Compound, Symmetry, Case, Functional, Intraband plasma energy ħω_p [eV]
BaPd₂P₂, "P4/mmm, No. 123", "wavelength: 633, thickness: 10", "PBEsol, from the optical spectrum", 4.26